Computed values

At the DFT (r2SCAN) level, an O atom (bonded to 4 In; 2.83 Å from the defect) at an O vacancy (charge 0; the missing O was bonded to 3 In and 1 Zn; nearest metals In at 1.9 Å, In at 2.2 Å, Zn at 2.5 Å, In at 2.6 Å and Ga at 3.2 Å) in amorphous mixed oxide of indium, gallium and zinc in the atomic proportions 4:1:1 (remark: such values missed their lab check; a learned potential made the glass) shows a ¹⁷O quadrupolar coupling constant C_Q of 2.78 MHz and an asymmetry ηQ of the quadrupole coupling tensor of 0.88.
At the LAK on r2SCAN geometries level, an O atom (bonded to 1 In, 1 Ga and 1 Zn; 3.89 Å from the defect) at interstitial H (charge -1; as H on metal; nearest metals Ga at 1.8 Å, In at 1.9 Å, Zn at 3.0 Å, In at 3.4 Å and In at 3.4 Å) in amorphous In-Ga-Zn oxide (In:Ga:Zn = 3:1:1) (remark: such values missed their lab check; a learned potential made the glass; usually not the lowest form at this charge) shows a ¹⁷O quadrupolar coupling constant C_Q of 4.96 MHz.
According to DFT (r2SCAN), an O atom (bonded to 3 Ga; 2.96 Å from the defect) at an O vacancy holding one H (charge +1; as H on metal; the missing O was bonded to 1 In and 2 Ga; nearest metals Ga at 1.7 Å, In at 2.2 Å, Ga at 2.4 Å, In at 3.2 Å and Ga at 3.6 Å) in amorphous oxide of In and Ga in the atomic ratio 1:2 (remark: such values missed their lab check; a learned potential made the glass) has a ¹⁷O quadrupolar coupling constant C_Q of 5.43 MHz and an asymmetry ηQ of the quadrupole coupling tensor of 0.60.
At the LAK on r2SCAN geometries level, an O atom (bonded to 1 In and 2 Ga; 2.82 Å from the defect) at interstitial H (charge -1; as H on metal; nearest metals Zn at 1.7 Å, In at 1.9 Å, Zn at 2.5 Å, Ga at 2.9 Å and In at 3.2 Å) in amorphous mixed oxide of indium, gallium and zinc in the atomic proportions 5:1:3 (remark: such values missed their lab check; a learned potential made the glass; usually not the lowest form at this charge) shows a ¹⁷O quadrupolar coupling constant C_Q of 5.34 MHz.
At the LAK on r2SCAN geometries level, an O atom (bonded to 1 In and 2 Ga; 3.20 Å from the defect) at interstitial H (charge -1; as a hydroxyl; nearest metals Ga at 2.6 Å, Ga at 2.7 Å, Ga at 2.8 Å, Ga at 2.9 Å and Ga at 3.0 Å) in amorphous In-Ga oxide (In:Ga = 1:5) (remark: such values missed their lab check; a learned potential made the glass; metals trap two of the electrons, and in HSE06 such forms are almost never as stable as charge +1; includes a lasting rearrangement of the glass) shows a ¹⁷O quadrupolar coupling constant C_Q of 5.66 MHz.
According to r2SCAN with semicore states, an O atom (bonded to 4 In at 2.07 to 2.38 Å) in amorphous In2O3 (defect-free, quenched sample 6) (remark: such values missed their lab check; a learned potential made the glass) has a ¹⁷O quadrupolar coupling constant C_Q of 2.82 MHz.
According to r2SCAN with semicore states, an O atom (bonded to 3 In and 1 Zn at 1.89 to 2.41 Å) in amorphous mixed oxide of indium, gallium and zinc in the atomic proportions 3:2:1 (defect-free, melt-quenched sample 8) (remark: such values missed their lab check; a learned potential made the glass) has a ¹⁷O quadrupolar coupling constant C_Q of 2.43 MHz.
At the LAK on r2SCAN geometries level, an O atom (bonded to 4 Zn; 3.15 Å from the defect) at an O vacancy (charge 0; the missing O was bonded to 4 Zn; nearest metals Zn at 1.7 Å, Zn at 1.8 Å, Zn at 1.9 Å, Zn at 2.1 Å and Zn at 3.2 Å) in amorphous oxide of In and Zn in the atomic ratio 1:5 (remark: such values missed their lab check; a learned potential made the glass; it may ionize in a larger cell) shows a ¹⁷O quadrupolar coupling constant C_Q of -2.96 MHz.
According to r2SCAN with semicore states, an O atom (bonded to 3 Ga at 1.84 to 1.96 Å) in amorphous Ga-Zn oxide (Ga:Zn = 5:1) (defect-free, quenched sample 4) (remark: such values missed their lab check; a learned potential made the glass) has a ¹⁷O quadrupolar coupling constant C_Q of 5.33 MHz.
According to DFT (r2SCAN), an O atom (bonded to 1 Ga and 2 Zn; 3.14 Å from the defect) at an O vacancy holding one H (charge +1; as H on metal; the missing O was bonded to 1 Ga and 3 Zn; nearest metals Ga at 1.8 Å, Zn at 2.1 Å, Zn at 2.6 Å, Zn at 2.8 Å and Ga at 3.2 Å) in amorphous Ga-Zn oxide (Ga:Zn = 1:5) (remark: such values missed their lab check; a learned potential made the glass) has a ¹⁷O quadrupolar coupling constant C_Q of 3.62 MHz and an asymmetry ηQ of the quadrupole coupling tensor of 0.67.
According to HSE06 on r2SCAN geometries, an O atom (bonded to 3 In and 1 Ga; 2.95 Å from the defect) at an O vacancy (charge +2; the missing O was bonded to 2 In and 2 Ga; nearest metals Ga at 2.3 Å, In at 2.3 Å, Ga at 2.4 Å, In at 2.6 Å and Ga at 3.4 Å) in amorphous oxide of In and Ga in the atomic ratio 3:1 (remark: such values missed their lab check; a learned potential made the glass; includes a lasting rearrangement of the glass) has a ¹⁷O quadrupolar coupling constant C_Q of 3.43 MHz.
According to HSE06 on r2SCAN geometries, an O atom (bonded to 4 In; 3.49 Å from the defect) at interstitial H (charge -1; as a hydroxyl; nearest metals In at 2.5 Å, In at 2.6 Å, In at 2.7 Å, Ga at 2.8 Å and Ga at 3.1 Å) in amorphous oxide of In and Ga in the atomic ratio 2:1 (remark: such values missed their lab check; a learned potential made the glass; metals trap two of the electrons, and in HSE06 such forms are almost never as stable as charge +1; includes a lasting rearrangement of the glass) has a ¹⁷O quadrupolar coupling constant C_Q of -2.41 MHz.
At the HSE06 on r2SCAN geometries level, an O atom (bonded to 3 Ga; 3.09 Å from the defect) at an O vacancy holding one H (charge -1; as H on metal; the missing O was bonded to 2 In and 1 Zn; nearest metals In at 1.8 Å, In at 1.9 Å, Zn at 2.2 Å, Ga at 3.3 Å and Zn at 3.5 Å) in amorphous InGaZnO4 quenched at 3 K/ps (remark: such values missed their lab check; a learned potential made the glass; it may ionize in a larger cell; metals trap two of the electrons, and in HSE06 such forms are almost never as stable as charge +1) shows a ¹⁷O quadrupolar coupling constant C_Q of 5.48 MHz.
At the DFT (r2SCAN) level, an O atom (bonded to 3 In and 1 Zn; to 3 In without the defect; 2.93 Å from the defect) at interstitial H (charge -1; as a hydroxyl; nearest metals In at 2.6 Å, In at 2.6 Å, In at 2.7 Å, Zn at 2.9 Å and In at 2.9 Å) in amorphous oxide of In and Zn in the atomic ratio 5:1 (remark: such values missed their lab check; a learned potential made the glass; it may ionize in a larger cell; metals trap two of the electrons, and in HSE06 such forms are almost never as stable as charge +1; includes a lasting rearrangement of the glass) shows a ¹⁷O quadrupolar coupling constant C_Q of -1.99 MHz and an asymmetry ηQ of the quadrupole coupling tensor of 0.49.
According to LAK on r2SCAN geometries, an O atom (bonded to 3 Ga; 3.82 Å from the defect) at an O vacancy (charge 0; the missing O was bonded to 3 Ga; nearest metals Ga at 1.6 Å, Ga at 1.6 Å, Ga at 2.7 Å, Ga at 3.1 Å and Ga at 3.6 Å) in non-crystalline Ga2O3 (remark: such values missed their lab check; a learned potential made the glass) has a ¹⁷O quadrupolar coupling constant C_Q of 5.95 MHz.
At the LAK on r2SCAN geometries level, an O atom (bonded to 1 In, 2 Ga and 1 Zn; 2.96 Å from the defect) at an O vacancy holding one H (charge -1; as H on metal; the missing O was bonded to 3 In; nearest metals In at 2.1 Å, In at 2.6 Å, In at 2.6 Å, Ga at 2.6 Å and Ga at 3.1 Å) in amorphous mixed oxide of indium, gallium and zinc in the atomic proportions 2:1:3 (remark: such values missed their lab check; a learned potential made the glass; the structure isn't a minimum in HSE06; it may ionize in a larger cell; metals trap two of the electrons, and in HSE06 such forms are almost never as stable as charge +1) shows a ¹⁷O quadrupolar coupling constant C_Q of -2.15 MHz.
According to HSE06 on r2SCAN geometries, an O atom (bonded to 1 In and 2 Ga; 3.29 Å from the defect) at interstitial H (charge +1; as a hydroxyl; nearest metals Ga at 2.3 Å, Ga at 2.6 Å, In at 2.6 Å, In at 3.0 Å and Ga at 3.0 Å) in amorphous In-Ga-Zn oxide (In:Ga:Zn = 2:3:1) (remark: such values missed their lab check; a learned potential made the glass) has a ¹⁷O quadrupolar coupling constant C_Q of 5.68 MHz.
According to LAK on r2SCAN geometries, an O atom (bonded to 1 In and 3 Zn; 3.36 Å from the defect) at interstitial H (charge +1; as a hydroxyl; nearest metals Zn at 2.3 Å, Zn at 2.3 Å, Zn at 2.6 Å, In at 2.6 Å and In at 2.8 Å) in amorphous In-Zn oxide (In:Zn = 1:1) (remark: such values missed their lab check; a learned potential made the glass) has a ¹⁷O quadrupolar coupling constant C_Q of -1.87 MHz.
According to DFT (r2SCAN), an O atom (bonded to 3 Ga; 2.73 Å from the defect) at interstitial H (charge +1; as a hydroxyl; nearest metals Ga at 2.5 Å, In at 2.6 Å, In at 2.9 Å, Ga at 3.1 Å and Ga at 3.2 Å) in amorphous oxide of In and Ga in the atomic ratio 1:1 (remark: such values missed their lab check; a learned potential made the glass) has a ¹⁷O quadrupolar coupling constant C_Q of 3.87 MHz and an asymmetry ηQ of the quadrupole coupling tensor of 0.73.
At the HSE06 on r2SCAN geometries level, an O atom (bonded to 4 In; 3.10 Å from the defect) at interstitial H (charge -1; as H on metal; nearest metals In at 1.8 Å, In at 2.1 Å, In at 2.4 Å, Zn at 3.0 Å and Zn at 3.1 Å) in amorphous oxide of In and Zn in the atomic ratio 2:1 (remark: such values missed their lab check; a learned potential made the glass; usually not the lowest form at this charge) shows a ¹⁷O quadrupolar coupling constant C_Q of 2.50 MHz.
According to DFT (r2SCAN), an O atom (bonded to 1 Ga and 3 Zn; 3.89 Å from the defect) at an O vacancy (charge 0; the missing O was bonded to 2 Ga and 1 Zn; nearest metals Zn at 1.5 Å, Ga at 1.9 Å, Ga at 2.4 Å, Zn at 3.2 Å and Zn at 3.4 Å) in amorphous oxide of Ga and Zn in the atomic ratio 1:2 (remark: such values missed their lab check; a learned potential made the glass; the sign means little, as η is near 1) has a ¹⁷O quadrupolar coupling constant C_Q of -1.98 MHz and an asymmetry ηQ of the quadrupole coupling tensor of 0.91.
At the DFT (r2SCAN) level, an O atom (bonded to 3 Zn; to 1 Ga and 3 Zn without the defect; 2.87 Å from the defect) at an O vacancy with one H 3.0 Å away (charge -1; as H on metal; the missing O was bonded to 2 Ga and 2 Zn; the metals nearest to the vacant site are Ga at 1.1 Å, Ga at 1.7 Å, Zn at 2.5 Å, Ga at 3.2 Å and Zn at 3.4 Å) in amorphous Ga-Zn oxide (Ga:Zn = 2:1) (remark: such values missed their lab check; a learned potential made the glass; metals trap two of the electrons; includes a lasting rearrangement of the glass) shows a ¹⁷O quadrupolar coupling constant C_Q of 3.93 MHz and an asymmetry ηQ of the quadrupole coupling tensor of 0.09.
According to HSE06 on r2SCAN geometries, an O atom (bonded to 3 Ga; 1.92 Å from the defect) at an O vacancy holding two H (charge +2; as one H on metal and a hydroxyl; the missing O was bonded to 1 In, 1 Ga and 1 Zn; nearest metals Ga at 2.0 Å, In at 2.2 Å, Zn at 2.2 Å, Ga at 3.2 Å and Ga at 3.8 Å) in amorphous mixed oxide of indium, gallium and zinc in the atomic proportions 1:4:1 (remark: such values missed their lab check; a learned potential made the glass) has a ¹⁷O quadrupolar coupling constant C_Q of 3.47 MHz.
At the HSE06 on r2SCAN geometries level, an O atom (bonded to 1 Ga and 3 Zn; to 1 Ga and 2 Zn without the defect; 2.97 Å from the defect) at interstitial H (charge -1; as a hydroxyl; nearest metals Zn at 2.4 Å, Zn at 2.4 Å, Zn at 2.6 Å, Zn at 2.7 Å and Zn at 3.2 Å) in amorphous oxide of Ga and Zn in the atomic ratio 1:1 (remark: such values missed their lab check; a learned potential made the glass; metals trap two of the electrons; includes a lasting rearrangement of the glass) shows a ¹⁷O quadrupolar coupling constant C_Q of -2.09 MHz.